Computed values

formula & system & functional & q$_{Bader}$(Si, reacting atom) at the TS [e] & q$_{Bader}$(F, reacting atom) at the TS [e] \\
\hline
OH-terminated α-cristobalite SiO$_2$(101) (4.9 single silanols/nm²) & etch step (*CH2)(*O)2SiF + CH3F(g) → (*O)2SiF2 + *CH2(CH3) (CH3F breaking the Si-C back bond; CH2 in place of one of the site's O neighbours), 1.63 nm² cell & r2SCAN+rVV10 & 3.29 & -0.77 \\